DFT results

Q: What does r2SCAN ΔSCF on r2SCAN+rVV10 geometries give for a surface Co atom (bonded to 9 Co, and to Al of the adsorbate; 0.2 Å below the adsorbate-free surface's top heavy atom) beside intact adsorbed AlCl3 on uncovered (0001) face of cobalt (adsorbate coverage of 1.19 per nm²) (remark: its lab check passed, but had no case like this; its calibration, in a metal, may not carry over; at best metastable, as a reacted form is lower; about the mean of a spin-split line)?
A: The Co 2p3/2 core-level binding energy relative to EF (calibrated against one experimental peak) is 778.32 eV.